Simulation summary

Ti3Al (P63/mmc), neutral Al vacancy, 24-atom cell, Al-rich
functional: rev-vdW-DF2
remark: doubtful: it includes the strain energy of another functional's geometry
defect formation energy: 3.9 eV

NbW₃ (P4₂/mmc, #131), neutral niobium vacancy defect, Nb-rich case, periodic cell with 32 atoms
functional: PBEsol
defect formation energy: 3.2 eV

Br₄InRbTl₂ (P2/m, #10), neutral thallium vacancy defect (site 2 of 2), 32-atom supercell, referenced to the pure elements
functional: PBEsol
defect formation energy: 1.5 eV

HfS₆TaZr (P312, #149), neutral zirconium self-interstitial, 27-atom supercell, referenced to the pure elements
functional: r2SCAN+rVV10
remark: doubtful: it includes the strain energy of another functional's geometry
defect formation energy: -2.2 eV

AgIn₄ (I4/mmm, #139), neutral indium vacancy defect (next to 4 Ag and 8 In), Ag-rich case, periodic cell with 25 atoms
functional: PBEsol
defect formation energy: 0.5 eV

ordered Hf₀.₅Zr₁.₅AlC (P3m1, #156), neutral aluminum self-interstitial, 32-atom supercell, referenced to the pure elements
functional: LAK
remark: doubtful: it includes the strain energy of another functional's geometry
defect formation energy: -0.9 eV

Ir₇Pt (Fm3̄m, #225), neutral iridium vacancy defect (next to 12 Ir), Ir-rich case, periodic cell with 32 atoms
functional: MS-B86bl
remark: doubtful: it includes the strain energy of another functional's geometry
defect formation energy: 2.3 eV

Cd4Hg2S3Se3 (Pmm2), neutral Cd vacancy (site 4 of 4), 24-atom cell, from the pure elements
functional: SOGGA11
defect formation energy: 3.6 eV

TaNb5As2P4 (P1), neutral As vacancy (site 1 of 2), 48-atom cell, from the pure elements
functional: SCAN+rVV10
remark: doubtful: it includes the strain energy of another functional's geometry
defect formation energy: 4.2 eV

BiGaGe₂Te₅ (R3m, #160), neutral germanium vacancy defect (site 2 of 2), 36-atom supercell, referenced to the pure elements
functional: r2SCAN+rVV10
remark: doubtful
defect formation energy: 0.5 eV

K8Na3Tl13 (R-3m), neutral K vacancy (12-fold site), 24-atom cell, from the pure elements
functional: PET-OMAD-S (machine-learned potential)
defect formation energy: 0.6 eV

PdS₂Y₄ (Cmcm, #63), neutral interstitial carbon atom, 28-atom supercell, referenced to the pure elements
functional: MACE-MPA-0 (machine-learned potential)
defect formation energy: 0.1 eV